{"formula": "V3S4", "sg": "C2/m", "case": "spins ferromagnetic", "xc": "DFT (PBE)", "electronic density of states near the Fermi level (within about 0.4 eV) [states/eV per atom]": 0.550, "spin polarization around the Fermi energy [%]": 19.05, "highest spin moment of any atom [μ_B]": 1.629}
{"formula": "rhombohedral In3Ga4N2As5", "sg": "R3m", "xc": "DFT (PBEsol)", "electronic density of states near the Fermi level (within about 0.4 eV) [states/eV per atom]": 0.103}
{"formula": "SnPbGeSi", "sg": "Pmm2", "case": "+3% biaxial strain in the (001) plane", "xc": "DFT (PBEsol)", "electronic density of states near the Fermi level (within about 0.4 eV) [states/eV per atom]": 0.120, "strain energy Es [meV per atom]": 11.74, "average in-plane stress (tensile positive) [GPa]": 2.072}
{"formula": "monoclinic Fe7Co6Ni", "sg": "P2/m", "case": "biaxial ε∥ = -0.5%, (001) plane", "xc": "revPBE", "electronic density of states near the Fermi level (within about 0.4 eV) [states/eV per atom]": 0.754, "spin polarization around the Fermi energy [%]": -62.50, "highest spin moment of any atom [μ_B]": 2.799}